DFT results

Within r²SCAN, NaCl-type hafnium monocarbide is found to have a magnetization M of 0.00 Bohr magnetons per atom. Within r²SCAN+rVV10, CrSCl [Pmmn] (remark: the magnetic order is undecided) is found to have a magnetization M of 1.00 Bohr magnetons per atom.